Computed values

| Formula | System | Functional | Remark | Result |
|---|---|---|---|---|
| gaseous PO2Cl | name: chlorodioxophosphorus | G0W0@ωB97X-D3(BJ)//ωB97X-D3(BJ) | - | binding energy of occupied level 7 (counted from the highest, with levels of like energy grouped) 16.0 eV; binding energy of occupied level 8 (counted from the highest, with levels of like energy grouped) 16.6 eV; binding energy of occupied level 9 (counted from the highest, with levels of like energy grouped) 19.3 eV |
| single Co adatom on Zn(1 ML, pseudomorphic)/Cu(100) | - | GGA-PBEsol | the same calculation in r2SCAN+rVV10 missed its lab check on metal adatoms; the adatom is metastable, as it's lower once it enters or rearranges the surface; the adatom is partly embedded, or the surface buckles under it; the added element's arrangement is assumed | adsorption energy from the free atom (negative if bound) -3.997 eV |